First-principles data

| crystal | space group | case | theory | remark | result |
|---|---|---|---|---|---|
| α-cristobalite SiO2(101) surface with 4.9 single silanol groups per nm² | - | gain peak (mostly the O-H stretch of hydrogen-bonded OH bonded to Si) in the infrared difference spectrum (after less before, reacting groups only, field normal to the surface, 20 cm-1 line width) of the step O-H* + Hf(OEt)4 → O-Hf(OEt)3* + EtOH, cell covering 1.6 square nanometres | r2SCAN+rVV10 | such values missed their lab check in r2SCAN+rVV10; the product may have lower forms | wave number (harmonic) 3079 cm-1 |
| (010) β-Ga2O3 hydroxylated to 5.8 bridging and 5.8 terminal OH/nm² | - | Ga atom (in C4H10GaO3; bonded to 2 C, and to 2 O of the surface) of the adsorbed product of the step O-GaEt2* + O3 → O-GaEt(CH2CH2-OOOH)* (earlier: GaEt3 binds at O-H and loses Et as C2H6), at a coverage of 0.73/nm² | PBEsol ΔSCF on r2SCAN+rVV10 geometries | its lab check passed, but had no case like this; the product may have lower forms | Ga 2p3/2 core-level shift with respect to the substrate line -0.38 eV |
| AlN(0001) with F at three quarters of a monolayer relative to the top Al layer | - | top Al atom (originally bonded to 3 N and 3 F) carrying 1 C2H5 (the surface has 1 F fewer), simulation cell with a 1.33 nm² cross-section parallel to the surface | r2SCAN+rVV10 | the polar slab has an unscreened field | Bader charge on Al 2.45 e; Q_Bader(ligands, total) -0.73 e; outward relaxation of the Al atom -0.02 angstrom; minimum Al-surface bond length 1.93 angstrom; number of remaining Al–surface bonds 3 |
| conversion of TiF4* + Si* to TiF3* + SiF* over Ti5Si3(0001) with a mixed Si–Ti termination | - | - | rev-vdW-DF2 | the program warned about an electronic state; a lower path, on which other bonds change too, may exist | Ti–F distance in the transition state, breaking bond 2.02 angstrom; dTS(F-Si), forming bond 2.00 angstrom; imaginary frequency of the transition state (magnitude, rigid slab) 132 cm-1; Q_ads^TS (Bader, net) -1.00 e; zero-point energy correction to the forward activation energy -0.04 eV |
| interstitial H near the interface of amorphous Y2O3 on amorphous SiO2 | - | 2.0 Å into the amorphous SiO2 from interface 1, bonded to 1 O at charge +1, bonded to 1 Si at charge -1 | HISS | one site in one model; includes a wider rearrangement of the stack; not converged with the cell's size; the same calculation in HSE06 missed its lab check | Fermi level above the amorphous Y2O3 VBM at which charge states +1 and -1 have equal formation energy 3.70 eV |
| Ge(111), with one H on each top Ge atom | - | etch step (*Ge)GeCl3 → *GeCl + GeCl2(g) (GeCl2 leaving; once the site has reacted with 2 HCl), 1.25 nm² cell | HSE06-D3(BJ)//r2SCAN+rVV10 | r2SCAN+rVV10 missed its lab check on desorption; may include the relief of strain in an etched pit | reaction energy for infinitely separated products 1.09 eV |
| GaAs (gallium arsenide) | No. 216 | undissociated screw dislocation, 1/2⟨110⟩ dislocation, line along ⟨110⟩, most stable core structure found, dipole array with a core–core distance of 20 Å | HSE06 on r2SCAN geometries | this method missed its lab check | energy of the highest occupied state above the bulk valence band maximum, for a bulk band gap of 1.36 eV 0.13 eV; energy of the lowest empty state with respect to the top of the bulk valence band, at a bulk energy gap of 1.36 eV 1.21 eV |
| single H2S molecule on freestanding single-layer h-BN with a 13-atom pore of the three rings around one B, its 9 edge atoms each terminated by one H | - | in the van der Waals well | r2SCAN+rVV10 | - | longest S-H bond length in the molecule 1.343 angstrom; largest sheet-atom displacement 0.41 angstrom; M_tot (spin) 0.00 μB |
| Zr-O scission by HOAc (aqueous, ZrO2 modeled as the cluster Zr(OH)3-OZr(OH)3) | - | microsolvated by 3 additional H2O, etchant at 1 M, associative route (new group binds the metal first), not the lowest identified | ωB97M-V/C-PCM//B3LYP-D4 | this method missed its lab check; the metal has fewer neighbors than in many solids, so may react far more easily than its film; the metal may hold too few waters; ωB97M-V's barriers on metals are below measured ones; forms with a further bridge, which can be much lower, were left out | maximum Gibbs energy rise from the reactants or any minimum to a later transition state at 25 °C 59.4 kJ mol⁻¹ |
| reaction CuCl* + Al* → AlCl* + Cu* on Al/Cu-terminated η2-CuAl(001) (axes b < c < a) | - | - | harmonic transition-state theory on optB88-vdW//rev-vdW-DF2 | the same calculation in rev-vdW-DF2 missed its lab check on barriers; the saddle is only one stage's, and another may be higher; DFT didn't follow the whole path | log10 of the forward reaction rate per site in s⁻¹ at unit coverages and 200 °C 5.4; log10 of the forward reaction rate per site in s⁻¹ at unit coverages and 300 °C 6.7; log10 of the forward reaction rate per site in s⁻¹ at unit coverages and 400 °C 7.7; log10(k_rev/s⁻¹) at 300 °C, per site at unit coverages 9.3 |
| Ru(0001) with one hcp-bound O atom per four top-layer Ru atoms (2×2 periodicity) | - | Cl atom (bonded to Si, and to Ru of the surface) of intact adsorbed SiMeCl3, at a coverage of 0.99/nm² | r2SCAN ΔSCF on r2SCAN+rVV10 geometries | its lab check passed, but had no case like this; at best metastable, as a reacted form is lower | Cl 2p3/2 core-level binding energy (CLBE, Fermi-level reference, aligned to one measured peak) 200.03 eV |
| Mg- and Mo-codoped o-HfO2 (Pca2₁), Mg at 3.12% and Mo at 3.12% of the cation sublattice | - | zero stress, single Hf30MgMoO64 SQS, single domain, axis 1 ∥ long axis, axis 3 ∥ P (fluorite reference) | r²SCAN | not checked against measurements | piezoelectric stress constant e33 -1.46 C m⁻²; piezoelectric stress constant e31 -2.58 C m⁻²; piezoelectric stress constant e32 -1.69 C m⁻²; piezoelectric stress constant e15 -0.40 C m⁻²; piezoelectric stress constant e24 0.64 C m⁻² |